DFT-PBEsol predicts that Hg3MgZn3Se7 in P1 has a mean atomic volume of 25.4 Å³/atom.